DFT results

the Σ43 (335)[1-10] symmetric tilt grain boundary in fcc Rh was studied in DFT (r2SCAN) (remark: a lower structure may exist), where its shortest Rh-Rh contact equals 2.55 Å.